Simulation summary

At the r2SCAN+U level, CuMo2O6 [P-1] shows a mean atomic volume of 14.3 A^3/atom.